Calculated properties

TiTaSiGe in Cm, +3.6% shear strain between [001] and [010] by PET-OMAD-S (machine-learned potential) → strain energy per atom 3.275 meV atom⁻¹, shear stress 1.868 GPa